Crystal	Case	Method	Remark	Adsorption energy of the intact molecule, negative when bound [eV]
amorphous HfO2 surface bearing 6.7 OH groups per nm²	HfCl4 adsorbed on a full inhibitor layer of bis(dimethylamino)dimethylsilane (bound by SiMe2(NMe2)2 + H* → SiC4H12N* + C2H7N; 1.7 per nm²), 1.19 nm² cell	rev-vdW-DF2//r2SCAN+rVV10	not checked against measurements; includes a rearrangement of the surface; one patch of a glass that a learned potential made	-1.79
amorphous Al2O3 surface bearing 7.2 OH groups per nm²	bis(tert-butylimido)bis(dimethylamido)molybdenum adsorbed on a full inhibitor layer of acetylacetone (enol) (bound by Hacac + OH* → C5H7O2* + H2O; 3.6 per nm²), less one molecule per cell,, 1.11 nm² cell	optB88-vdW//r2SCAN+rVV10	not checked against measurements; crowded by its periodic images; one patch of a glass that a learned potential made; the slab has a lower form	-1.47
clean (111) facet of Cu	HfCl4 adsorbed on a full inhibitor layer of pyridine (bound by pyridine → C5H4N* + ½ H2; 4.7 per nm²), 1.48 nm² cell	optB88-vdW//r2SCAN+rVV10	not checked against measurements	-0.50
TiN(111), with a full layer of F in the places of the next N	bis(cyclopentadienyl)ruthenium adsorbed, 0.93 nm² cell	rev-vdW-DF2//r2SCAN+rVV10	not checked against measurements	-0.39